| compound | system | theory | remark | ⁷¹Ga quadrupole coupling constant (C_Q) [MHz] |
|---|---|---|---|---|
| reduced-density amorphous InGaZnO$_4$ (ρ = 4.75 g cm⁻³) | Ga atom (bonded to 4 O at 1.78 to 1.91 Å), defect-free, melt-quenched sample 7 | LAK on r2SCAN geometries | such values missed their lab check; a learned potential made the glass; the sign means little, as η is near 1 | 20.2 |